DFT results

compound & space group & system & method & remark & result \\
\hline
Sr$_2$AuAs & R-3m, no. 166 & - & RPA@r2SCAN & - & formation energy from the elements -1.0 eV atom⁻¹ \\
Ti$_8$In & I4/mmm, no. 139 & - & DFT (r2SCAN) & without LO-TO splitting & highest-frequency Γ mode without LO–TO splitting 270 cm-1 \\
Li$_5$PSe & P4/mmm, no. 123 & lattice parameters set to Li$_5$PS values & DFT (r2SCAN) & - & average nearest-neighbor distance 2.508 Å; average Se-site bond length (8 nearest neighbors) 2.487 Å \\
Ta$_3$NbW$_2$ & P4/mmm, no. 123 & - & r2SCAN+rVV10 & - & volume per atom 17 Å³/atom \\
InGeGaTe$_3$ & I4mm, no. 107 & under biaxial strain of +2% in the (100) plane & DFT (r2SCAN) & without LO-TO splitting & highest-frequency Γ mode without LO–TO splitting 157 cm-1 \\
BaCaAg$_2$Te$_2$F$_2$ & P4mm, no. 99 & lattice parameters set to BaSrAg$_2$Te$_2$F$_2$ values & DFT (PBEsol) & doubtful & total (electronic + ionic) dielectric constant 21 \\
TiPd$_2$Zn & I4/mmm, no. 139 & - & DFT (r2SCAN) & - & density of states N(E) averaged over approximately E$_F$ ± 0.4 eV 0.719 states/eV per atom; Hill-averaged shear modulus G$_H$ 60.11 GPa; Young's modulus (Voigt–Reuss–Hill average) 161.6 GPa; maximum zone-centre vibrational frequency of the computational cell 270.5 cm-1; Poisson's ratio (Voigt–Reuss–Hill average) 0.344 \\
ScIn$_2$AlN$_4$ & Amm2, no. 38 & under an applied pressure of 15 GPa & hybrid DFT (HSE06) & - & calculated bandgap energy 2.7 eV \\
V$_4$NiGa & Cmmm, no. 65 & - & hybrid DFT (HSE06) & - & formation energy from the elements -0.1 eV atom⁻¹ \\
Bi2Se2IBr & Pm & - & rVV10 & - & maximum zone-centre vibrational frequency of the computational cell 166.5 cm-1; excess enthalpy over a mechanical mixture of P21/m BiSeI and P21/m BiSeBr 0.298 meV per atom \\
Ca$_2$BN$_2$I & R-3m, no. 166 & - & PBEsol+D3(BJ) & - & calculated smallest direct gap 2.928 eV \\
Nb$_2$InC & R3m, no. 160 & - & DFT (PBEsol) & without LO-TO splitting & highest-frequency Γ mode without LO–TO splitting 646 cm-1 \\